Compound & System & Method & Remark & Highest filled level relative to the polar Pca21 phase's (aligned at the anions) [eV] & Lowest empty level relative to the polar Pca21 phase's (aligned at the anions) [eV] \\
\hline
ZrO₂:La,Si (P21/c monoclinic), La on 6.25% and Si on 3.12% of cation sites, compensating vacancies on 1.56% of O sites & stress-free, one quasi-random Zr29La2SiO63 cell & HSE06 on r2SCAN+rVV10 geometries & not checked against measurements; the monoclinic phase is strongly distorted & -0.08 & 0.14 \\